| Compound | Space group | System | Functional | Remark | Energy of substitution [eV] |
|---|---|---|---|---|---|
| SrSi2 | P4132 | Ga substituting for Si, 1 in 16 | DFT-PBEsol | doubtful | -0.11 |
| SiGe | Imm2 | Sb_Ge, 1-in-16 replacement | DFT-PBE | doubtful: it includes the strain energy of another functional's geometry | 0.84 |
| cubic SrTiO3 | Pm-3m | Sn substituting for Ti, 1 in 8 | r²SCAN+rVV10 | - | 5.08 |
| In2PAs | P3m1 | Sn_In (next to 3 As and 1 P), 1-in-18 replacement | DFT (LDA) | doubtful: it includes the strain energy of another functional's geometry | 0.64 |